Computed values

4H-SiC, complex formed by a vanadium dopant on a Si site and interstitial F, 4H polytype, charge -2, spin 1, on the hexagonal site of Si, about Cs symmetry, nucleus: C with 3 Si at 1.81 to 1.88 Å and 1 V at 2.08 Å, 2.08 Å from the atom with the most spin, mean of 3 alike by PBEsol on HSE06 geometries → isotropic ¹³C hyperfine coupling constant -10.1 MHz, b(¹³C) (where A∥ = a + 2b) -0.23 MHz, local spin population from Voronoi analysis -0.007 electrons
diamond (C), Zn on a lattice site, charge -1, spin 1/2, about C3v symmetry, nucleus: C with 4 C at 1.53 to 1.55 Å, 5.28 Å from the atom with the most spin, mean of 3 alike by hybrid DFT (HSE06) → isotropic ¹³C hyperfine coupling constant 6.90 MHz, b(¹³C) (where A∥ = a + 2b) 1.21 MHz, local spin population from Voronoi analysis 0.008 electrons, atomic s spin population ρs (PAW sphere) 0.001 electrons, p-projected spin magnetization within the atom's PAW sphere 0.005 electrons